Simulation summary

- hafnium indium carbide MAX phase, under 12 GPa: r2SCAN cell volume per atom 16.3 Å³/atom
- CaScP in No. 129: r2SCAN ΔH_f -1.08 eV atom⁻¹
- Mo₃As₂P in No. 155: PBEsol ΔH_f -0.43 eV atom⁻¹
- RbCd₂BO₃Cl₂ in No. 155: HSE06 mass density 3.139 g/cm³, mean nearest-neighbor separation 2.014 Å, unit cell dimension a 5.242 Å, c lattice constant 29.34 Å, mean bond length at the Cd site for 3-fold coordination 2.171 Å